First-principles data

tetragonal ZnRh2Pt (I4/mmm); MACE-MPA-0 (machine-learned potential); modulus of rigidity (Hill average): 81.57 GPa; isotropic Young's modulus in the Voigt–Reuss–Hill (VRH) scheme: 217.2 GPa; second-order elastic constant C11: 275.3 GPa; second-order elastic constant C12: 177.3 GPa; second-order elastic constant C13: 182.4 GPa; second-order elastic constant C33: 302.4 GPa
hexagonal Hf2SiN (P6_3/mmc); DFT-HSE06; calculated band gap: 0.0 eV
monoclinic La2YTl3Se6 (C2/m); DFT-PBEsol; mean atomic volume: 30 Å³/atom
cubic TiCoCuGa (F-43m), at 4 GPa; DFT-HSE06; lowest zone-center optical phonon frequency (negative if imaginary): 105.3 cm-1